First-principles data

Calculations on an added iridium atom in densified amorphous SiO₂ (charge -1, mean over cells' lowest sites) with r2SCAN meta-GGA (remark: this method missed its lab check; the glass is a bond-switching model) yield a shortest interatomic distance from Ir of 1.94 Å.